Calculated properties

MgAu₂CoC (space group #123), lattice fixed to that of MgRh₂CoC
functional: rev-vdW-DF2
electronic DOS in a window of about ±0.2 eV centered on the Fermi energy: 0.565 states/eV per atom
spin polarization P close to the Fermi level: -43.39 %
largest local magnetic moment (spin contribution): 0.873 μB

Cd₃Be₂Se₃Te₂ (space group #160), under an applied pressure of 4 GPa
functional: SOGGA
electronic DOS in a window of about ±0.2 eV centered on the Fermi energy: 0.236 states/eV per atom

TaRh₂ (space group #65)
functional: r²SCAN
electronic DOS in a window of about ±0.2 eV centered on the Fermi energy: 0.453 states/eV per atom

WMo₆ (space group #12), under biaxial strain of +1.6% in the (001) plane, other dimensions fixed
functional: SG4
electronic DOS in a window of about ±0.2 eV centered on the Fermi energy: 0.631 states/eV per atom